formula, space group, functional, largest lasting moment of a d shell in the paramagnet [μB], largest instantaneous moment of a d shell [μB], mass enhancement of the quasiparticles
CrRh2, "P6_3/mmc, #194", PBEsol+DMFT, 0.343, 2.095, 1.279